First-principles data

When an H atom in an interstitial position near the boundary between orthorhombic Hf0.5Zr0.5O2(100) and amorphous SiO2 (1.8 Å into the amorphous SiO2 from interface 1, bonded to 1 O at charge +1, bonded to 1 Si at charge -1, Fermi level at the VBM of orthorhombic Hf0.5Zr0.5O2, against H2 molecules) is calculated with HISS (remark: one site in one model; its depth differs with its charge; not checked against measurements), the ΔEf, charge state +1 is -4.59 eV and the ΔEf, charge state -1 is 5.01 eV.
When AlO adsorbed on the Al/Ru-terminated RuAl(110) surface is calculated with rev-vdW-DF2 (remark: this method missed its lab check), the energy of formation from Al(s), H2O(g) and H2(g) is -1.57 eV.
When interstitial H near the interface of Hf0.5Zr0.5O2/SiO2 on Si(001) (2.1 Å into the amorphous SiO2 from interface 2, the first interface of SiO2 with Hf0.5Zr0.5O2, bonded to 1 O at charge +1, bonded to 1 Hf at charge -1, Fermi level at the VBM of Si, against H2 molecules) is calculated with r2SCAN (remark: one site in one model; not converged with the cell's size; not checked against measurements), the ΔEf, charge state +1 is 0.41 eV.
We ran r2SCAN+rVV10//rev-vdW-DF2 on CH2 adsorbed on Si-terminated CoSi2(111) precovered with 2.7 Co per nm² (simulation cell of 1.12 nm² in the surface plane) (remark: the same calculation in rev-vdW-DF2 missed its lab check on clean surfaces; may include the slab's own magnetism) and found that its formation energy with CH4(g) and H2(g) as reference states is 0.96 eV and its shift in adsorption energy vs. the clean surface (positive if weaker) is 0.20 eV.